First-principles data

W2Mo4C5Si in P3m1 by HSE12 -> density of states N(E) averaged over approximately EF ± 0.4 eV 0.218 states/eV per atom
tetragonal calcium ruthenium oxide Ca6RuO8 in I4/mmm, neutral missing oxygen atom (5-fold site), periodic cell with 30 atoms by BEEF-vdW (remark: doubtful: the average over energy may be far from the value at the Fermi level itself, and can even change the other way) -> density of states N(E) averaged over approximately EF ± 0.4 eV 0.221 states/eV per atom, spin polarization P close to the Fermi level -92.71 %
C15 TiCo2 in Fd-3m, germanium substitutional on titanium, substituted fraction x = 1/8 by WC -> density of states N(E) averaged over approximately EF ± 0.4 eV 1.427 states/eV per atom, spin polarization P close to the Fermi level -29.42 %, total spin moment per cell 9.237 μB, largest single-site spin moment (m_max) 0.712 μB
hexagonal SiBi3O7 in P6_3 by LDA -> density of states N(E) averaged over approximately EF ± 0.4 eV 0.445 states/eV per atom
La2AuZn4Al3 in P-4m2 by mBEEF -> density of states N(E) averaged over approximately EF ± 0.4 eV 0.474 states/eV per atom
triclinic chromium tungsten boride Cr3W3B8 in P-1 by r²SCAN -> density of states N(E) averaged over approximately EF ± 0.4 eV 0.456 states/eV per atom, spin polarization P close to the Fermi level 28.91 %, largest single-site spin moment (m_max) 2.370 μB
Zn3Ga5 in R-3m by PBEsol (remark: doubtful) -> density of states N(E) averaged over approximately EF ± 0.4 eV 0.371 states/eV per atom
tetragonal HfPdZn4 intermetallic in P4/mmm, neutral antisite palladium on the zinc sublattice (13-fold site), periodic cell with 24 atoms by PBEsol -> density of states N(E) averaged over approximately EF ± 0.4 eV 0.472 states/eV per atom